Simulation summary

## [Bi(C6H4O7)(H2O)3]⁻ in aqueous solution, distorted pentagonal pyramidal, singlet, ligand bound by 1 alcohol O and 2 carboxyl O; ligand, in any protonation state: citrate
ωB97M-V/SMD//B3LYP-D4 with no outer waters results
Wiberg bond order from Bi to the ligand's alcohol O: 0.64
lowest Wiberg bond order from Bi to the ligand's carboxyl O: 0.32
highest Wiberg bond order from Bi to the ligand's carboxyl O: 0.39
lowest Wiberg bond order from Bi to water: 0.16
highest Wiberg bond order from Bi to water: 0.23

## In-Ga-Zn oxide (amorphous, 10:1:1 metal atomic ratio), O atom (bonded to 3 In; 2.70 Å from the defect) (the lower in shift of 2 such) at an O vacancy with one H 2.1 Å away (charge -1; as H on metal; the missing O was bonded to 3 In and 1 Zn; the metals nearest to the vacant site are In at 1.6 Å, In at 1.8 Å, Zn at 2.4 Å, In at 2.8 Å and In at 3.5 Å)
DFT-r2SCAN results
remark: not checked against measurements; a learned potential made the glass; it may ionize in a larger cell; metals trap two of the electrons, and in HSE06 such forms are almost never as stable as charge +1; without the cell's charged background, about 0.2 eV higher per unit of positive charge; with the core hole its sign may differ
initial-state O 1s binding-energy shift (relative to its element's mean in the defect-free film): -0.45 eV
initial-state O 1s binding-energy shift (relative to the same atom without the defect): -0.22 eV

## zircon-type hafnium(IV) silicate, Pt interstitial defect (Pt_{i})
r2SCAN with HSE06 band edges results
remark: a lower state may be missing; spin-orbit coupling matters here, and is left out; less sure for a partly filled d or f shell; an unsure finite-size correction; a charge may not be stable; the host's gap may be too narrow
transition level above valence band (+4/+3): 1.35 eV
transition level below conduction band (+4/+3): 5.89 eV
transition level above valence band (+3/+2): 1.57 eV
transition level below conduction band (+3/+2): 5.68 eV

## Mg substituting for Ga, with H added, near the a-SiO2/a-InGaZnO4 interface, distance from interface 1 into the amorphous InGaZnO4: 2.7 Å
DFT-r2SCAN results
remark: one site in one model; a metastable level in HSE06; the glass itself may hold the carrier; involves a charge at which the stack's own anions bond to each other; the same calculation in HSE06 missed its lab check
transition level above valence band of amorphous InGaZnO4 (+2/+1): 0.04 eV